gaseous Si(NMe2)(OH) (name: (dimethylamido)(hydroxo)silicon) was studied in G0W0@ωB97X-D3(BJ)//ωB97X-D3(BJ) (remark: not checked against measurements), where its IE of occupied level 12, numbered from the top with degenerate levels merged equals 20.9 eV, its IE of occupied level 13, numbered from the top with degenerate levels merged equals 23.1 eV, its IE of occupied level 14, numbered from the top with degenerate levels merged equals 27.9 eV and its IE of occupied level 15, numbered from the top with degenerate levels merged equals 31.1 eV.
Within G0W0@ωB97X-D3(BJ)//ωB97X-D3(BJ), gaseous Si(NMe2)2 (name: bis(dimethylamido)silicon) (remark: not checked against measurements) is found to have an IE of occupied level 12, numbered from the top with degenerate levels merged of 20.3 eV, an IE of occupied level 13, numbered from the top with degenerate levels merged of 20.9 eV, an IE of occupied level 14, numbered from the top with degenerate levels merged of 23.0 eV and an IE of occupied level 15, numbered from the top with degenerate levels merged of 27.6 eV.